{"formula": "W segregated at the Σ9 (221)[1-10] symmetric tilt grain boundary in fcc Cu", "case": "lowest-energy site, one solute atom per 0.77 nm²", "xc": "r²SCAN", "shortest W–Cu interatomic distance involving the solute [Å]": 2.56, "Bader charge of the W solute [e]": 0.59, "tungsten solute atomic volume from Voronoi analysis [Å^3]": 12.1}